| Compound | System | Theory | Computed smallest direct gap [eV] | Energy relative to the unstrained cell [meV/atom] | Mean in-plane stress, positive in tension [GPa] |
|---|---|---|---|---|---|
| C54 RuAl2 | biaxial ε∥ = -2%, (001) plane | N12-SX | 1.897 | 15.91 | -9.508 |